{"compound": "Ru(PF₃)* dissociation into Ru* and PF₃* on P-precovered Ru(0001) (5.9 P/nm²)", "system": "surface cell area 1.02 nm²", "method": "RPBE//rev-vdW-DF2", "remark": "the surface itself rearranges; the barrier may be too low, as DFT didn't follow the whole path; the clean surface's value is doubtful", "ETS(covered) − ETS(clean), both relative to the gas phase [eV]": -0.26}